Calculated properties

Calculations on monoclinic GaAlSb₂ (Cm) with r2SCAN yield an average electron effective mass of 0.08 m0. Calculations on rhombohedral Al₂NP (R3m) with LAK (remark: doubtful: the gap is so narrow that the bands may be inverted) yield an average electron effective mass of 0.23 m0. Calculations on monoclinic Y₃Al₄N₇ (C2/m) with mBJ yield an average electron effective mass of 0.45 m0. Calculations on monoclinic SnSi₃O₈ (C2) with PBEsol yield an average electron effective mass of 0.71 m0. With LDA, we obtain for cubic SnSiO₄ (F4̄3m) an average electron effective mass of 0.51 m0. With WC, we obtain for tetragonal YTaO₄ (yttrium orthotantalate) (P4̄m2) (remark: doubtful) an average electron effective mass of 0.64 m0. With r2SCAN, we obtain for In2S3 (Cc) an average electron effective mass of 0.24 m0. With PBEsol, we obtain for hexagonal In₂GaAlO₆ (P6̄m2) (-2% isotropic strain within the (112̄0) plane) an average electron effective mass of 0.24 m0.